DFT results

Co1 Si1 Ti1 (P-62m, #189), ε_biax = -0.5% in the (0001) plane | PBE | volume per atom: 12.9 Å3/atom
Cd1 Li2 O7 Ta2 (I4/mmm, #139) | PBEsol | volume per atom: 11.6 Å3/atom
C1 Ti1 W1 (Pna21, #33) | PBE | density of states N(E) averaged over approximately E_F ± 0.4 eV: 0.448 states/eV per atom
Sc3 Tl1 (Pm-3m, #221) | PBE | density: 6.032 g/cm^3 | mean nearest-neighbour distance: 3.208 Å | a-axis length: 4.537 Å | mean Sc-site bond distance (CN = 12): 3.208 Å
Ba1 Ga1 Li1 P2 (I-4m2, #119) | PBE+D3 | volume per atom: 21.1 Å3/atom
Al1 Ga1 Sb2 (C2/m, #12) | LDA | density of states N(E) averaged over approximately E_F ± 0.2 eV: 0.330 states/eV per atom | ⟨v_F⟩: 10.19 10⁵ m/s
Ge2 In3 (C2/m, #12) | PBE (remark: without LO-TO splitting) | ω_max(Γ): 126 1/cm
beta-CuCl | PBE+D3 | hole eff. mass (directional harmonic avg.): 0.902 m0; vs expt.: CuCl (F-43m): hole mass = 2 m_e (from emission band temperature shift, exciton-electron collision emission)
ZrTiS4 (P-3m1), +1.8% shear strain between [0001] and [1-100] | MACE-MPA-0+D3(BJ) (machine-learned potential) | E_strain: 0.145 meV atom⁻¹ | shear stress component: 0.125 GPa
O4 Sn1 Te1 (Pnma, #62) | r2SCAN+rVV10 | volume per atom: 16.8 Å3/atom
Ge2 Ni1 Pt1 (P21/m, #11) | SCAN | density of states N(E) averaged over approximately E_F ± 0.2 eV: 0.342 states/eV per atom
ZrTi5 (P-6m2), +3% uniaxial strain along [11-20] | PBEsol | c: 14.00 Å | density: 5.137 g/cm^3 | mean nearest-neighbour distance: 2.822 Å | minimum first-shell distance around Ti: 2.793 Å | longest Ti–neighbour distance in the first coordination sphere: 3.087 Å | mean transverse strain ε_trans: -1.066 %
As1 Ga1 In1 N1 (R3m, #160), under an applied pressure of 4 GPa | optB88-vdW | density of states N(E) averaged over approximately E_F ± 0.2 eV: 0.242 states/eV per atom
Ge3 Hf1 N8 Si2 (C2, #5) | PBEsol | volume per atom: 11.1 Å3/atom
La3 Nb1 O7 (Cmcm, #63), under uniaxial strain of +2.4% in the [100] direction | r2SCAN | theoretical band gap E_g: 3.33 eV; vs expt.: unstrained La3 Nb1 O7 (phase not stated): band gap = 3.9 eV (powder)
Hf1 O6 Pb2 Ti1 (P4/mmm, #123) | LDA | volume per atom: 12.7 Å3/atom
orthorhombic BaTiO3 | PBEsol | heat of formation: -3.23 eV/atom; vs expt.: BaTiO3 (P4mm): formation enthalpy = -1653 kJ/mol (298 K)
Mo3 Re1 S8 (P-6m2, #187) | rSCAN | theoretical band gap E_g: 0.00 eV
Co1 Fe1 La2 O6 (P21/c, #14) | PBE+U | maximum local spin moment: 4.170 μ_B
Al1 Ga1 O3 (R32, #155), ε_biax = -1.2% in the (10-10) plane | MACE-MPA-0 (machine-learned potential) | volume per atom: 9.2 Å3/atom
KAlHf2O6 (Amm2) | MACE-MPA-0 (machine-learned potential) (remark: without LO-TO splitting) | ω_max(Γ): 786 1/cm
Cd2 S1 Se1 (P3m1, #156), under uniaxial strain of +2% in the [0001] direction | revTPSS | theoretical band gap E_g: 0.84 eV
ZnCdSeTe (Pmm2) | GLLB-SC | hole eff. mass (directional harmonic avg.): 0.226 m0
C1 Ge1 Nb1 Ti1 (R3m, #160) | PBE | volume per atom: 14.2 Å3/atom
O4 Sc1 Ta1 (Cmmm, #65) | r2SCAN (remark: doubtful) | effective mass of electrons: 0.86 m0
diamond cubic Si (Fd-3m) | PBEsol | polycrystalline Poisson's ratio ν (Hill average): 0.232 | Vickers hardness predicted by an empirical model: 9.245 GPa | longitudinal wave velocity of the polycrystalline aggregate: 8.697 km/s | polycrystalline transverse sound velocity: 5.140 km/s | Debye temperature (elastic): 623.3 K; vs expt.: Poisson's ratio = 0.279, microindentation hardness = 11.27 GPa, longitudinal speed of sound = 8.929 km/s (298 K, quasi-isotropic), transverse speed of sound = 5.41 km/s, Debye temperature = 645 K (single crystal, 280 K)
Ta1 W2 (I4/mmm, #139) | PBE | C13: 181.2 GPa | C33: 421.7 GPa | C44: 113.9 GPa | polycrystalline Poisson's ratio ν (Hill average): 0.305 | longitudinal wave velocity of the polycrystalline aggregate: 4.843 km/s | polycrystalline transverse sound velocity: 2.566 km/s
Hf1 N5 Ti2 Zr2 (Immm, #71), ε_biax = -1% in the (001) plane | PBEsol | volume per atom: 10.7 Å3/atom
Bi1 Sb3 Se3 Te3 (R3m, #160), ε_biax = -0.75% in the (001) plane | HSEsol | theoretical band gap E_g: 0.25 eV
Cd1 O2 Se1 Ti1 (P4/mmm, #123), constrained to the CdTiO2S lattice | optB86b-vdW | theoretical band gap E_g: 0.00 eV
Ni4GeSi3 (R3), -1% biaxial strain in the (0001) plane | PBE | density of states N(E) averaged over approximately E_F ± 0.2 eV: 0.342 states/eV per atom
Ba1 O2 S1 V1 (P4/mmm, #123) | CHGNet 0.3.0 (machine-learned potential) | G_Hill: 44.06 GPa | E_VRH: 113.4 GPa | C11: 199.9 GPa | C12: 145.2 GPa | C13: 25.58 GPa | C33: 106.0 GPa